First-principles data

Crystal  Symmetry  Case  Theory  Remark  Calculated widest gap in the density of states around EF [eV]  Calculated energy gap between occupied and unoccupied states [eV]
InAl3AsSb3  Pm  Te substituting for Sb (next to 2 Al and 2 In), 1 in 12  HSE06  -  0.859  0.000
Bi2O2Se (bismuth oxyselenide)  I4/mmm, No. 139  Si(O), 1 out of 10  HSE06  doubtful: the cell isn't fully relaxed  0.221  0.000
Mg2Hg3Zn2Te7  P1  -  AM05  -  0.452  0.452
K3Cu3As2  R-3m, No. 166  -  MS2  -  1.345  1.345